Compound & System & Method & Remark & log10 of the rate in s⁻¹ per unoccupied site for gas-phase reactant at 1 Torr crossing the barrier at 400 °C & log10 of the rate in s⁻¹ per unoccupied site for gas-phase reactant at 1 Torr crossing the barrier at 600 °C & log10 of the rate in s⁻¹ per unoccupied site for gas-phase reactant at 1 Torr crossing the barrier at 800 °C & log10 of the rate in s⁻¹ per unoccupied site for gas-phase reactant at 1 Torr crossing the barrier at 1000 °C & log10(k/s⁻¹) from the adsorbed state at 400 °C & log10(k/s⁻¹) from the adsorbed state at 600 °C \\
\hline
hydrogen-passivated silicon (110) surface outside the reaction site & reaction SiHCl3(g) → SiCl3* + H* (dissociative adsorption) at two bonded surface atoms (bare Si and bare Si), periodic surface cell, 1.25 nm² & transition-state theory on HSE06-D3(BJ)//r²SCAN+rVV10 with a ωB97M-V cluster correction & r2SCAN+rVV10 missed its lab check on barriers & -0.9 & -0.4 & 0.0 & 0.3 & 6.8 & 7.9 \\